{"formula": "Cu2Ga2Te3S", "sg": "C2", "case": "(101) surface", "xc": "r²SCAN+rVV10", "surface formation energy [J m⁻²]": 0.5}
{"formula": "anticotunnite Rb₂S", "case": "(010) surface", "xc": "r²SCAN+rVV10", "surface formation energy [J m⁻²]": 0.4}
{"formula": "ordered Hg₀.₅Cd₀.₅Te", "sg": "No. 160", "case": "(11-20) surface", "xc": "r²SCAN", "surface formation energy [J m⁻²]": 0.2}
{"formula": "Li₂(OH)I", "sg": "No. 62", "case": "(210) surface", "xc": "r²SCAN+rVV10", "surface formation energy [J m⁻²]": 0.3}